DFT results

[PBE0-D3(BJ)/SMD//B3LYP-D4] Ge-N bond-breaking reaction in wet etching of an oxidized germanium nitride surface (modeled as the cluster GeF3-NH2) by aqueous HCl, with 3 extra water molecules treated explicitly, 1 mol L⁻¹ preassembled etchant, via an associative pathway (remark: this method missed its lab check; no saddle was found, so a constrained structure stands in for it): ΔG‡(TS1) vs. separated reactants (Ge–Cl formation, 25 °C) = 28.3 kJ mol⁻¹
[r2SCAN-D4/SMD//B3LYP-D4] wet-chemical oxidation of the Si-H bond in SiH2(OH)-H with an aqueous H2O2 solution, 3 additional explicit water molecules, 1 M etchant, stepwise oxidation (remark: this method missed its lab check; in ωB97M-V/SMD it lies below a neighboring minimum, so is no barrier from that side): free energy of activation from the separated reactants to the first transition state at 25 °C (Si–O bond formation with 2 hydrogen transfers) = 57.4 kJ mol⁻¹
[PBE0-D3(BJ)/SMD//B3LYP-D4] cleavage of the Ge–Si bond by aqueous HF2⁻ in the Ge(SiH3)(OH)F-SiH3 cluster model of SiGe, 1 M etchant, 3 more waters treated explicitly, associative channel (remark: this method missed its lab check; no saddle was found, so a constrained structure stands in for it): free energy of activation from the separated reactants to the first transition state at 25 °C (Ge–F bond formation with 2 hydrogen transfers) = 35.7 kJ mol⁻¹
[ωB97M-V/C-PCM//B3LYP-D4] Ge-Si bond breaking by H2O, with assistance from NH3, in the water-solvated GeH3-SiH3 cluster model of SiGe, adduct-free direct pathway, 1 M etchant, 3 added explicit waters (remark: this method missed its lab check; no saddle was found, so a constrained structure stands in for it): Gibbs free energy of the first transition state (Ge–O formation, Ge–Si cleavage and H transfer) relative to the separated reactants at 25 °C = 156.6 kJ mol⁻¹
[LC-ωPBE-D3(BJ)/SMD//B3LYP-D4] the aqueous cleavage of the Si-C bond of SiF3-CH=CH2 (a cluster model of a low-k film, as made or after a plasma) by acid hydrolysis with H3O⁺, 3 further explicit waters, etchant at 1 mol/L, associative path (remark: this method missed its lab check; no saddle was found, so a constrained structure stands in for it; in ωB97M-V/SMD it lies below a neighboring minimum, so is no barrier from that side; probably too high, as the hydronium must stay beside the bond): ΔG‡(TS1) vs. separated reactants (Si–O formation, 25 °C) = 54.5 kJ mol⁻¹
[PBE0-D3(BJ)/SMD//B3LYP-D4] the aqueous oxidation of the Si-H bond of SiH(GeH3)(OH)-H (a cluster model of SiGe) by H2O2, 3 further explicit waters, etchant at 1 mol/L, multistep oxidation (remark: this method missed its lab check; in ωB97M-V/SMD it lies below a neighboring minimum, so is no barrier from that side): free energy of activation from the separated reactants to the first transition state at 25 °C (Si–O bond formation with 2 hydrogen transfers) = 70.2 kJ mol⁻¹
[ωB97M-V/SMD//B3LYP-D4] SiF-Si bond at a vertex of a ten-atom silicon cage with H caps, as on Si(111), under oxidation by HO2⁻ in water, 3 additional explicit water molecules, 1 M etchant, stepwise oxidation (remark: this method missed its lab check; no saddle was found, so a constrained structure stands in for it): ΔG‡(TS1) vs. separated reactants (Si–O formation, 25 °C) = 35.8 kJ mol⁻¹
[ωB97M-V/C-PCM//B3LYP-D4] the aqueous oxidation of the Cd-S bond of Cd(OH)(H2O)2-SH (a cluster model of CdS) by Br2, 3 further explicit waters, etchant at 1 mol/L, multistep oxidation (remark: this method missed its lab check; no saddle was found, so a constrained structure stands in for it; includes the metal's uptake of water; the metal may hold too few waters): ΔG‡(TS1) vs. separated reactants (S–Br formation, 25 °C) = -6.7 kJ mol⁻¹